[HSE06] PbGe2Se2Te in No. 156: calculated electronic band gap = 0.80 eV
[WC] Sn2SSe in P4/mmm: calculated electronic band gap = 0.00 eV
[CAM-B3LYP] PbSnTeSe in No. 25, -0.5% [100] uniaxial strain (remark: doubtful): calculated electronic band gap = 2.78 eV
[HSE06] In4GaN4Bi in No. 160: calculated electronic band gap = 0.00 eV